crystal, symmetry, theory, result
BaTeSe, C2, r2SCAN+rVV10, average electron effective mass 0.21 m₀
TiCo4Si2, P42/mnm, r²SCAN, d_NN(Co–Si) 2.27 Å; d_NN(Ti–Si) 2.72 Å
TlSnVCl6, P312, r2SCAN+U+rVV10, magnitude of the V spin magnetic moment with spin-orbit coupling 1.80 Bohr magnetons; total spin magnetic moment with spin-orbit coupling 2.00 μB per formula unit
TiPt6Cu3, P21/m, r²SCAN, PDOS(E_F) of titanium 3d orbitals per eV per atom of Ti 0.42; PDOS(E_F) of platinum 5d orbitals per eV per atom of Pt 0.54; PDOS(E_F) of copper 3d orbitals per eV per atom of Cu 0.23
BaPbBr4, P4/mmm, r2SCAN+rVV10, average electron effective mass 0.39 m₀
LaHgGe, C2/m, r²SCAN, EFG tensor eigenvalue V_zz for La 3.62 ×10²¹ V/m²; asymmetry parameter of the electric field gradient at La 0.47; absolute value of the nuclear quadrupole coupling constant of lanthanum 18.0 MHz; highest ν_NQR(La) 3.78 MHz; EFG tensor eigenvalue V_zz for Ge -11.6 ×10²¹ V/m²; asymmetry parameter of the electric field gradient at Ge 0.16
SrZrP2, R-3m, HSE06, calculated band gap E_g 0.00 eV
Ba2FeO4, Pnma, HSE06, largest magnitude of the magnetisation integrated over one Fe-centred atomic sphere 2.96 Bohr magnetons; largest magnitude of the magnetisation integrated over one O-centred atomic sphere 0.15 Bohr magnetons
Zr3Au4Ga2, C2/m, r²SCAN, plasma frequency 4.66 eV; root-mean-square Fermi velocity 6.21 ×10⁵ m/s; product of electrical resistivity ρ and carrier mean free path λ 14.7 ×10⁻¹⁶ Ω m²; lowest free-carrier plasma energy 3.34 eV; maximum plasma energy ħω_p 6.52 eV; ρ × λ (best axis) 7.84 ×10⁻¹⁶ Ω m²
KC4O3SF9, P-1, r2SCAN+rVV10, m_h* (DOS) 13 m₀; N_v at 300 K 1.2e+21 cm⁻³; VB1–VB2 splitting 0.04 eV
Na2Cd(PO4)F, Pnma, HSE06, "calculated smallest direct band-gap energy E_g,dir 5.29 eV; calculated band gap with SOC 4.96 eV"
CoRu3As8, P2/m, r²SCAN, d_NN(Co–As) 2.36 Å; d_NN(Ru–As) 2.45 Å
FePt4Au, P4/mmm, r²SCAN, net spin moment 0.71 Bohr magnetons per atom
Tm-124 (Ba2TmCu4O8), -, r²SCAN, net magnetic moment excluding 4f moments 0.00 μB per formula unit
RbTl3Cl4, Cmmm, r2SCAN+rVV10, average electron effective mass 0.43 m₀
CsYP4O12, P21/c, r2SCAN+SOC, electronic band gap at the r2SCAN+SOC level 6.51 eV
YbMg2FeH8, P-3m1, r²SCAN, heat of formation -0.41 eV atom⁻¹
LaY3Pd12, P4/mmm, r²SCAN, interband contribution to ε_2 at 3 eV 21; interband contribution to ε_2 at 5 eV 11
KMnAuS2, Cmme, HSE06, "calculated smallest direct band-gap energy E_g,dir 2.45 eV; calculated band gap with SOC 2.29 eV"
ordered Sr0.5Ca1.5NI, P3m1, r²SCAN, heat of formation -1.35 eV atom⁻¹
Ni2Pd8Al, C2/m, r²SCAN, local magnetic moment on Ni 1.14 Bohr magnetons
CsLi2TeI, I4mm, r2SCAN+rVV10, VB1–VB2 splitting 0.00 eV
Rb2BeSiSe4, Fddd, r2SCAN+rVV10, electron density-of-states effective mass 2.3 m₀; 300 K effective density of conduction-band states N_C 8.8e+19 cm⁻³; ΔE to next CB 0.00 eV; hole effective mass m_h* 1.3 m₀; m_h* (DOS) 1.9 m₀; N_v at 300 K 6.4e+19 cm⁻³
SrCa6Mg6, Immm, r²SCAN, PDOS(E_F) of strontium 4d orbitals per eV per atom of Sr 0.94; PDOS(E_F) of calcium 3d orbitals per eV per atom of Ca 0.80